Computed values

F diffusion along the coincidence interface of W(001) with TiN(001), commensurate 8:9 interface supercell, rotated 45°, TiN strained -0.2%/-0.2% by DFT-r2SCAN (remark: this method missed its lab check; an idealized interface) → solute segregation energy from the preferred site in bulk tungsten (negative for binding) -5.18 eV